Simulation summary

Ba2Ga7Si in P-4m2; r²SCAN; shear modulus 36.4 GPa; Young's modulus 89.5 GPa; Poisson ratio 0.23; density 5.92 g/cm³; hydrostatic bulk modulus 55.6 GPa; universal anisotropy index 0.63
Y$_{2}$PdGeSi in C2/m, no. 12; r²SCAN; shear modulus 61.7 GPa; Young's modulus 154 GPa; Poisson ratio 0.25; density 6.29 g/cm³; hydrostatic bulk modulus 103 GPa; universal anisotropy index 0.11
Sn$_{4}$Bi$_{3}$ intermetallic in R-3m, no. 166; r2SCAN+rVV10; shear modulus 24.8 GPa; Young's modulus 63.6 GPa; Poisson ratio 0.28; density 8.51 g/cm³; hydrostatic bulk modulus 48.2 GPa; universal anisotropy index 2.3
YRh$_{2}$GeSi in P4/nmm, no. 129; r²SCAN; shear modulus 55.6 GPa; Young's modulus 150 GPa; Poisson ratio 0.35; density 7.77 g/cm³; hydrostatic bulk modulus 162 GPa; universal anisotropy index 0.12